compound  case  method  remark  result
aqueous cleavage of the Ge-O bond of GeF3-OSiH3 (a cluster model of SiGe's oxide) by H2O2 (keeping its O-O bond)  3 further explicit waters, etchant at 1 mol/L, associative path  ωB97M-V/SMD//B3LYP-D4  this method missed its lab check; in ωB97M-V/SMD it lies below a neighboring minimum, so is no barrier from that side  free energy of the H-transfer transition state TS3 relative to the isolated reactants at 25 °C -18.8 kJ/mol
H3O⁺-assisted cleavage of the Ge–O bond by HF in water for the GeCl2(OH)-OGeH3 cluster model of GeO2  3 further explicit waters, etchant at 1 mol/L, its parts already together, associative path  ωB97M-V/C-PCM//B3LYP-D4  this method missed its lab check; no saddle was found, so a constrained structure stands in for it  free energy of the third transition state (Ge-O bond breaking) with respect to the isolated reactants at 25 °C 23.8 kJ/mol
combined attack of HF(aq) and H3O⁺(aq) that cleaves the Si–N bond in silicon nitride modeled as the cluster SiF3-NHSiH3  3 further explicit waters, etchant at 1 mol/L, its parts already together, associative path  DLPNO-CCSD(T)/CBS//B3LYP-D4 plus ωB97M-V/SMD solvation  this method missed its lab check; no saddle was found, so a constrained structure stands in for it  free energy of the third transition state (Si-N bond breaking) with respect to the isolated reactants at 25 °C 1.6 kJ/mol
Si-N bond-breaking reaction in wet etching of silicon nitride (modeled as a Si(OH)3-NHSiH3 cluster) by aqueous OH⁻ with N(CH3)4⁺  3 further explicit waters, etchant at 1 mol/L, its parts already together, associative path  r2SCAN-D4/SMD//B3LYP-D4  this method missed its lab check; in ωB97M-V/SMD it lies below a neighboring minimum, so is no barrier from that side  ΔG‡ for Si-N cleavage with H transfer via TS3 measured from the separated reactants at 25 °C 22.0 kJ/mol